Computed values

## CrZnP2O7 (P2_1/c, #14)
r2SCAN+U results
hole effective mass along [101]: 7.4 mₑ
hole effective mass along the b axis: 35 mₑ

## ZrVO4 (P21/c)
r2SCAN+U results
Néel temperature TN: 38 K
mean-field ordering temperature: 59 K
Curie–Weiss temperature: 50 K
magnon band width: 58 meV
fastest spin-wave speed: 3.6 km s⁻¹
magnon velocity (minimum): 1.8 km s⁻¹